Calculated properties

formula; symmetry; case; functional; remark; workfunction [eV]
Li1 Se2 Tb1(10-10) slab; R-3m; 4.7 Å slab; GGA-PBEsol; -; 4.88
N4 O1 Sr8(0 0 1) slab; F-43m; 10.8 Å slab; HISS+SOC; -; 2.60
Ag4 Au1; -; (001) thin film, approximately 10 Å thick, {100} in cubic notation, with copper replacing the outermost silver; GGA-PBEsol; -; 4.36
Mo1 Zn3(1 1 1) slab; Pm-3m; 11.0 Å slab; r²SCAN; -; 4.55
Co2 Ge3 Rh1 Sc3(0 1 0) slab; Amm2; 22.1 Å slab; HISS; -; 3.47
C1 Nb2 S1 Se1; -; neutral V_Se in a sheet, periodic cell with 35 atoms; r2SCAN+rVV10+SOC; doubtful; 5.22
CsRbTlBi; -; (010) film, about 9 Å thick (on the ordered crystal's own axes); rev-vdW-DF2; -; 2.62
Zr6C2N; P42/mnm; (100) surface, 10.8 Å film; HISS; -; 2.97
As1 Bi1 K6(11-20) slab; P-6m2; 8.9 Å slab; WC; doubtful; 1.83
Ag1 Cu1(1 1 0) slab; P4/mmm; 8.2 Å slab; r²SCAN; -; 4.36
Co1 I1 Te1; -; nanosheet; WC; -; 4.88
Au1 Ba2 Ca1(11-20) slab; R3m; 6.7 Å slab; SOGGA; -; 2.47